SiO₂(101) (α-cristobalite, 4.9 single silanols/nm²), band of the torsion of OH bonded to Si (one mode per cell) at the reacting site before the step O-HfCl3* + MeOH → O-HfCl2(OMe)* + HCl (earlier: HfCl4 binds at O-H and loses Cl as HCl), 1.6 nm² cell; r2SCAN+rVV10 (remark: such values missed their lab check in r2SCAN+rVV10); harmonic wavenumber: 509 1/cm; harmonic frequency ω of the deuterated analog (D for H): 369 1/cm
amorphous InGaZnO₄ with 6.9 OH/nm², band of the torsion of OH bonded to Ga (one mode per cell) at the reacting site before the step O-GaMe2* + H2O → O-GaMe(OH)* + CH4 (earlier: GaMe3 binds at O-H and loses Me as CH4), 1.2 nm² cell; r2SCAN+rVV10 (remark: such values missed their lab check in r2SCAN+rVV10; one small patch, and a learned potential made the glass); harmonic wavenumber: 485 1/cm; harmonic frequency ω of the deuterated analog (D for H): 355 1/cm
clean Rh(111), band of the scissor of CH2 bonded to C and two Rh (mixed with the antisymmetric deformation of CH3 bonded to C; one mode per cell) at the reacting site before the step Et* + H* → C2H6 (earlier: C2H6 dissociates at a bond to H), 1.0 nm² cell; r2SCAN+rVV10 (remark: such values missed their lab check in r2SCAN+rVV10); harmonic wavenumber: 1454 1/cm; harmonic frequency ω of the deuterated analog (D for H): 1063 1/cm
hydroxylated m-HfO₂(-111) with 2.3 terminal and 2.3 bridging OH groups per nm², band of the O-H stretch of hydrogen-bonded OH bonded to two Hf (one mode per cell) at the reacting site before the step O-H* + RuCp2 → O-Ru(C5H5)* + CpH, 1.3 nm² cell; rev-vdW-DF2 (remark: such values missed their lab check in r2SCAN+rVV10); harmonic wavenumber: 2972 1/cm
a-Si₃N₄ with NH₂ and NH surface densities of 4.3 and 4.3 nm⁻², band of the Si-N stretch of NH2 bonded to Si (mixed with the motion of the slab's own bonds; 6 modes per cell), 1.2 nm² cell; DFT-PBEsol (remark: such values missed their lab check in r2SCAN+rVV10; one small patch, and a learned potential made the glass); harmonic band position averaged over modes with intensities as weights: 790 1/cm
otherwise Cl-covered Si(001)-2×1, band of the bend of SiH bonded to two Cl and Si (the lower in wavenumber of 2 such; one mode per cell) at the reacting site after the step SiHCl3(g) → SiHCl2* + Cl* (at the two atoms of one dimer (bare Si and bare Si)), 2.4 nm² cell; rev-vdW-DF2 (remark: the product may have lower forms); harmonic wavenumber: 725 1/cm
clean Mo(110), band of the antisymmetric C-H stretch of CH2 bonded to C and three Mo (one mode per cell) at the reacting site before the step Et* → CH2=CH2* + H* (earlier: Et is adsorbed alone), 1.1 nm² cell; DFT-PBEsol (remark: such values missed their lab check in r2SCAN+rVV10); harmonic wavenumber: 2538 1/cm
clean Ru(0001), band of the wag of CH2 bonded to C and three Ru (one mode per cell) at the reacting site before the step Et* → CH2=CH2* + H* (earlier: Et is adsorbed alone), 1.0 nm² cell; rev-vdW-DF2 (remark: such values missed their lab check in r2SCAN+rVV10); harmonic wavenumber: 1339 1/cm
clean Ir(111), band of the C-C stretch of CH bonded to two C and Ir (mixed with the skeletal bend at Ir bonded to two C and 9 Ir; the 3rd highest in wavenumber of 3 such; one mode per cell) at the reacting site after the step RuCp2 → Ru(C5H5)* + C5H5*, 1.0 nm² cell; rev-vdW-DF2 (remark: such values missed their lab check in r2SCAN+rVV10; the product may have lower forms); harmonic wavenumber: 960 1/cm
wurtzite GaN (P63mc), S on N's site next to Zn on Ga's site, charge 0, Cs symmetry, local vibrational mode: the 3rd highest of 3, in a phonon gap; HSE06 at r2SCAN's lattice (remark: its lab check passed, but had no case like this); harmonic wavenumber: 382 1/cm